First-principles data

At the TASK level, near-interface O interstitial in SiO2/Si(111) (amorphous SiO2 layer, 6.2 Å away from interface 1, bonded to 2 silicon atom(s) when the charge is 0 and 2 when it is -2) (remark: one site in one model; shallow levels aren't counted; includes a wider rearrangement of the stack; its depth differs with its charge) shows a stable charge across the gap of Si of -2 e.
According to DFT (PBEsol), a N–Nb defect pair (NS–NbW) in 2H-WS2 (P6_3/mmc) (2H polytype, at the measured lattice, charge 0, Cs symmetry, local vibrational mode: the 2nd highest of 5) has a harmonic wavenumber of 583 cm-1.